Simulation summary

With SevenNet-l3i5 (machine-learned potential), we obtain for ordered In0.625Ga0.375P in C2, monoclinic a formation energy from the elements of -0.1 eV per atom.
Calculations on ordered GaTe0.25Se0.375S0.375 in Cm, monoclinic with rev-vdW-DF2 yield a formation energy from the elements of -0.5 eV per atom.
With r2SCAN+rVV10, we obtain for CTe2Ti2 in I4/mmm, tetragonal a formation energy from the elements of -0.6 eV per atom.
With PET-OMat-S (machine-learned potential), we obtain for ordered W0.5Mo1.5Ta0.5Nb0.5 in Cmm2, orthorhombic a formation energy from the elements of -0.1 eV per atom.
Calculations on Ti3Ta2Nb2N7 in R3m with WC (remark: doubtful: it includes the strain energy of another functional's geometry) yield a formation energy from the elements of -1.5 eV per atom.
Calculations on TaNbC2 in P-6m2 with PBE yield a formation energy from the elements of -0.2 eV per atom.
Calculations on ordered Hf0.4Zr0.6Se2 in C2/m, monoclinic with PBEsol (remark: doubtful: it includes the strain energy of another functional's geometry) yield a formation energy from the elements of -1.1 eV per atom.
Calculations on ordered Ta0.25Nb0.75Sb in Cm, monoclinic with r2SCAN (remark: doubtful: it includes the strain energy of another functional's geometry) yield a formation energy from the elements of -0.2 eV per atom.
With r2SCAN+rVV10, we obtain for IrPt7Si8 in Pm, monoclinic (remark: doubtful: it includes the strain energy of another functional's geometry) a formation energy from the elements of -0.7 eV per atom.
Calculations on AlGa3In4N7P in Pm, monoclinic with LDA (remark: doubtful: it includes the strain energy of another functional's geometry) yield a formation energy from the elements of -0.5 eV per atom.
With MACE-MPA-0+D3(BJ) (machine-learned potential), we obtain for Br6K5Rb in C2/m, monoclinic a formation energy from the elements of -2.0 eV per atom.
Calculations on InN8Sc4Y3 in Pm, monoclinic with PW91 (remark: doubtful: it includes the strain energy of another functional's geometry) yield a formation energy from the elements of -1.6 eV per atom.
With PBE, we obtain for ordered PbS0.5Se0.5 in C2/m, monoclinic a formation energy from the elements of -0.6 eV per atom.
Calculations on a sheet of ZnSiS3 with PET-OMat-S (machine-learned potential) (remark: doubtful: it includes the strain energy of another functional's geometry) yield a formation energy from the elements of -0.4 eV per atom.
Calculations on HfO6RuSr2 in P4/mbm, tetragonal with LAK (remark: doubtful: it includes the strain energy of another functional's geometry) yield a formation energy from the elements of -2.9 eV per atom.
Calculations on As3CsHg4 in P4/mmm, tetragonal with LDA (remark: doubtful: it includes the strain energy of another functional's geometry) yield a formation energy from the elements of 0.0 eV per atom.